Calculated properties

ZrS3 (space group P21/m), -3.6% biaxial strain in the (001) plane, other dimensions held | SOGGA11 | computed VBM–CBM gap 0.6 eV; vs observed: unstrained ZrS3 (ZrSe3 type, P21/m): optical gap = 2.2 eV (optical absorption)